compound & symmetry & system & functional & remark & result & measured \\
\hline
Cd2TiO4 & C2/m & - & r2SCAN & - & V/N 12.0 Å³ per atom & - \\
BaAgZn2 & Fm-3m & - & HSE12s & - & density of states N(E) averaged over approximately EF ± 0.2 eV 0.820 states/eV per atom; Fermi-surface average of vF 4.532 10⁵ m/s & - \\
CrSn4 & Im-3m & on the lattice of CrAl4 & AM05 & - & density of states N(E) averaged over approximately EF ± 0.2 eV 0.616 states/eV per atom; spin polarization near the Fermi level 17.90 %; largest single-site spin moment (m_max) 1.332 Bohr magnetons & - \\
Ca4Te3O & Pm-3m & - & SOGGA & - & extraordinary minus ordinary refractive index 0.000 & - \\
ordered Cs0.75K0.25LiO & P1 & - & SevenNet-l3i5 (machine-learned potential) & - & bulk modulus 15 GPa & - \\
Ga4Ag2YCa & Amm2 & - & PET-OMat-S (machine-learned potential) & without LO-TO splitting & highest optical phonon frequency at Γ 204 cm^-1 & - \\
δ′-NbN & P63/mmc & - & PET-OMat-S (machine-learned potential) & - & formation energy from the elements -1.07 eV per atom & NbN (phase not stated): formation enthalpy -1.28 eV/atom (298 K) \\
RhNb & P4/mmm & - & vdW-DF-cx & - & lowest q = 0 optical phonon frequency ν_opt (minus sign if imaginary) 163.6 cm^-1 & - \\
titanite-type TaAlCaO5 & - & - & PBEsol & - & static dielectric constant ε0 31.7 & - \\
FeNbP & F-43m & on the lattice of NbFeAs & LDA & - & largest single-site spin moment (m_max) 0.000 Bohr magnetons & - \\
RhPd2Sn & P4/mmm & - & r²SCAN+rVV10 & - & formation energy from the elements -0.39 eV per atom & - \\
ZrSi2C3 & Imm2 & -1.5% uniaxial strain along [010] & r2SCAN & - & V/N 12.1 Å³ per atom & - \\
TeBiBr & P3m1 & - & r²SCAN+D3(BJ) & - & crystal density 6.553 g/cc; average nearest-neighbor distance 3.049 Å; lattice parameter a 4.288 Å; c lattice constant 6.629 Å; ⟨d⟩ from the Bi site to its 6 NNs 3.063 Å & density 6.65 g/cm³ (experimental density), a = 4.23 Å (CdI2 type (C6)) \\
InAuY & P-62m & on the lattice of YPdIn & WC & doubtful & density of states N(E) averaged over approximately EF ± 0.2 eV 0.321 states/eV per atom & - \\
GaMoO4 & I4_1md & - & r2SCAN & - & magnetization M 0.17 Bohr magnetons per atom & - \\
Al2CuIr & Cmme & - & r²SCAN+D3(BJ) & - & calculated band gap 0.00 eV & - \\
AuCs2As & Cmcm & -0.75% biaxial strain in the (001) plane & PET-MAD-S 1.6 (machine-learned potential) & - & total energy per atom referenced to zero strain 0.516 meV atom⁻¹; mean in-plane stress (negative in compression) -0.290 GPa & - \\
InAlSe2 & Cc & - & PBEsol & - & formation energy from the elements -0.60 eV per atom & - \\
In5AuLa & P4/mmm & - & r2SCAN & - & crystal density 8.432 g/cc; average nearest-neighbor distance 3.002 Å; lattice parameter a 4.847 Å; c lattice constant 7.628 Å; ⟨d⟩ from the Au site to its 8 NNs 2.876 Å & - \\
AgNi3N & Pm-3m & -1.5% biaxial strain in the (001) plane & r2SCAN & - & crystal density 9.226 g/cc; average nearest-neighbor distance 2.033 Å; minimum first-shell distance around Ag 2.641 Å; maximum first-shell Ag–neighbour separation r_max 2.680 Å; relative change in the (001) interplanar spacing 1.381 % & - \\
TiZrAs2O & C2/m & - & MVS & - & density of states N(E) averaged over approximately EF ± 0.2 eV 0.180 states/eV per atom & - \\
CuRh & R-3m & on the lattice of PtCu & MS2 & - & magnetization M 0.19 Bohr magnetons per atom & - \\
ordered In0.5Al0.25Ga0.25S & Cm & +1% biaxial strain in the (010) plane, other dimensions held & r2SCAN & - & total energy per atom referenced to zero strain 1.196 meV atom⁻¹; mean in-plane stress (negative in compression) 0.780 GPa & - \\
SnCd3S2Te2 & P3m1 & at 6 GPa & PBEsol & - & calculated band gap 0.00 eV & - \\